DFT results

ZrNbWAl$_9$ (No. 42); HSE06; density of states within about 0.4 eV of the Fermi level: 0.139 states/eV per atom
barium disilicide (BaSi$_2$) (No. 194), lattice fixed to that of SrSi$_2$; PBEsol; density of states within about 0.4 eV of the Fermi level: 0.401 states/eV per atom; Drude plasma energy (mean over directions): 4.411 eV; Drude plasma energy (in the basal plane): 4.777 eV; Drude plasma energy (along c): 3.570 eV; resistivity times mean free path, ρλ (mean over directions): 17.15 10⁻¹⁶ Ω m²; resistivity times mean free path, ρλ (in the basal plane): 15.16 10⁻¹⁶ Ω m²
CrRu (No. 221); BLYP; density of states within about 0.4 eV of the Fermi level: 1.515 states/eV per atom; spin polarisation near the Fermi level: 74.78 %; largest spin moment on one atom: 2.037 μB
iridium trioxide (IrO$_3$) (No. 167); LDA; density of states within about 0.4 eV of the Fermi level: 0.559 states/eV per atom
Zr$_3$PtSe$_8$ (No. 164), pressurized to 6 GPa; HSE06+D3(BJ); density of states within about 0.4 eV of the Fermi level: 0.131 states/eV per atom
HgCu (No. 166); rSCAN; density of states within about 0.4 eV of the Fermi level: 0.250 states/eV per atom
V$_2$Ir$_3$Al (No. 123); r²SCAN; density of states within about 0.4 eV of the Fermi level: 0.728 states/eV per atom
ScRh$_2$PtB (No. 123); LDA; density of states within about 0.4 eV of the Fermi level: 0.153 states/eV per atom